Calculated properties

When an As dopant on a Se site (As_{Se}) in orthorhombic sodium triselenide (Pnma) (4c site (0.38, 0.25, 0.2)) is calculated with r2SCAN with HSE06 band edges, the full width at half maximum of the emission band at 300 K for hole capture at charge -1 is 0.32 eV.

When a Pr dopant on a Na site (Pr_{Na}) in antifluorite sodium selenide is calculated with r2SCAN+rVV10 with HSE06 band edges (remark: further charges may be stable), the full width at half maximum of the emission band at 300 K for hole capture at charge +1 is 0.36 eV.

When the O vacancy (V_{O}) in monoclinic dilithium naphthalenedicarboxylate (P2_1/c) (on the 4e position, fractional coordinates 0.1, 0.67, 0.57) is calculated with r2SCAN+rVV10 with HSE06 band edges, the luminescence band width at 300 K for capture of an electron by the defect with charge +1 is 0.69 eV.

When a F dopant on a Se site (F_{Se}) in monoclinic aluminum selenide (Cc) (4a position with (x, y, z) = (0.2, 0.09, 0.63)) is calculated with r2SCAN with HSE06 band edges, the full width at half maximum of the emission band at 300 K for hole capture at charge 0 is 0.61 eV.

We ran r2SCAN with HSE06 band edges on Dy on Cu's site in BaCu2O2 (I41/amd) (remark: further charges may be stable) and found that its full width at half maximum of the emission band at 300 K for hole capture at charge +1 is 0.37 eV.

We ran r2SCAN+rVV10 with HSE06 band edges on a H interstitial (H_{i}) in tetragonal ordered Sr0.5Ca0.5Se (P4/nmm) and found that its luminescence band width at 300 K for capture of an electron by the defect with charge 0 is 0.49 eV.

We ran HSE06 on a Sn dopant on a Ta site (Sn_{Ta}) in B-tantalum pentoxide (C2/c) and found that its luminescence band width at 300 K for capture of an electron by the defect with charge 0 is 0.78 eV.

We ran r2SCAN with HSE06 band edges on N on O's site in HfW2O8 (P213) (site 12b at 0.04 0.81 0.82) and found that its luminescence band width at 300 K for capture of an electron by the defect with charge 0 is 0.65 eV.